{"formula": "3R-NbSe2", "sg": "R3m", "case": "sheet, 4 layers", "xc": "LDA", "remark": "doubtful: the k-mesh, or the interpolation on it, may be too coarse", "N(E) within ~0.2 eV of E_F [states/eV per atom]": 0.882}
{"formula": "NaBiO2", "sg": "P21/m", "case": "(001) surface, 12.9 Å film", "xc": "r2SCAN", "remark": "doubtful: the cells may differ in a second way, such as a distortion that only some of them made, so their differences needn't come from the stated change", "valence band maximum below the vacuum level [eV]": 4.48}
{"formula": "(001) B20 rhodium monogermanide surface", "case": "12.1-Å-thick slab", "xc": "PBE", "N(E) within ~0.2 eV of E_F [states/eV per atom]": 0.520}
{"formula": "ordered Ga0.25Al0.75P", "sg": "Cc", "xc": "PBE0", "computed band-gap energy [eV]": 3.00}
{"formula": "MgZnSSe", "sg": "P3m1", "case": "(11-20) surface, 8.1 Å film", "xc": "PET-MAD-S 1.6 (machine-learned potential)", "E_surf [J/m²]": 0.51}
{"formula": "zirconium(IV) silicate", "case": "(110) slab, around 9 Å in thickness", "xc": "r2SCAN", "conduction band minimum below the vacuum level [eV]": 3.37}
{"formula": "SnTiS3Se", "sg": "P3m1", "case": "neutral S vacancy (site 2 of 3), 24-atom host supercell, chemical potentials taken from the elemental phases", "xc": "LDA", "remark": "doubtful: it includes the strain energy of another functional's geometry", "E_f [eV]": 2.97}
{"formula": "(110) PdCoFe2 surface", "sg": "P4/mmm", "case": "3.8-Å-thick slab", "xc": "PBE", "N(E) within ~0.2 eV of E_F [states/eV per atom]": 0.860, "largest on-site spin moment [μB]": 3.018}
{"formula": "ordered MoS1.5Te0.5", "sg": "Cm", "case": "2D sheet, 2-layer-thick film", "xc": "r2SCAN+D3(BJ)", "orientationally averaged effective hole mass (harmonic average) [mₑ]": 1.968}
{"formula": "3R-molybdenum(IV) selenide", "case": "2D sheet, 1 monolayer", "xc": "PBE", "conduction band minimum below the vacuum level [eV]": 3.70}
{"formula": "(11-20) ordered Hf0.5Zr0.5N surface", "sg": "P-6m2", "case": "4.7-Å-thick slab", "xc": "optB88-vdW", "N(E) within ~0.2 eV of E_F [states/eV per atom]": 0.642}
{"formula": "(110) Pd2PtFe3 surface", "sg": "P4/mmm", "case": "3.8-Å-thick slab", "xc": "PBEsol", "magnetization M [Bohr magnetons per atom]": 1.78}
{"formula": "YInGeMoS8", "sg": "I-4m2", "xc": "LDA", "remark": "doubtful", "N(E) within ~0.4 eV of E_F [states/eV per atom]": 0.283}
{"formula": "AlGa3Mg2O8", "sg": "Imm2", "case": "Si substituting for Ga (6-fold site), 1 out of 6", "xc": "LDA", "substitution energy [eV]": 0.04}
{"formula": "trigonal Te", "sg": "P3121", "xc": "WC", "computed band-gap energy [eV]": 0.00, "measured": "band gap = 0.33 eV (298 K)"}
{"formula": "TiPI", "sg": "P3m1", "case": "2D sheet, 1 monolayer", "xc": "r2SCAN", "remark": "doubtful", "valence band maximum below the vacuum level [eV]": 4.85}
{"formula": "ZrO2", "case": "(100) film, about 10 Å thick, with S for the outermost O", "xc": "PBE", "conduction band minimum below the vacuum level [eV]": 5.15}
{"formula": "ordered Si0.5Ge2.5N4", "sg": "Pm", "case": "neutral N vacancy (site 1 of 8), 28-atom host supercell, chemical potentials taken from the elemental phases", "xc": "PBE", "remark": "doubtful", "E_f [eV]": 3.27}
{"formula": "Ti2BaAs2O", "sg": "P4/mmm", "xc": "PBE", "N(E) within ~0.4 eV of E_F [states/eV per atom]": 0.599}
{"formula": "CoSb2Te4", "sg": "R-3m", "xc": "rev-vdW-DF2", "cell volume per atom [Å^3/atom]": 27.5}
{"formula": "ordered Zr0.75Ti0.25C", "sg": "Pm-3m", "xc": "r2SCAN", "cell parameter a [Å]": 4.635}
{"formula": "Sn2S3Se", "sg": "P3m1", "case": "As substituting for S (site 2 of 3), under +1% of biaxial strain in the (0001) plane, 1 in 12", "xc": "r2SCAN+rVV10", "computed maximum gap around the Fermi energy [eV]": 0.369, "computed HOMO-LUMO gap [eV]": 0.000}
{"formula": "Hf3CN2", "sg": "P-3m1", "case": "B substituting for C, 1 out of 4", "xc": "LDA", "substitution energy [eV]": 1.12}
{"formula": "(010) ZnCd2MgTe4 surface", "sg": "Cm", "case": "6.9-Å-thick slab", "xc": "PBE", "conduction band minimum below the vacuum level [eV]": 3.67}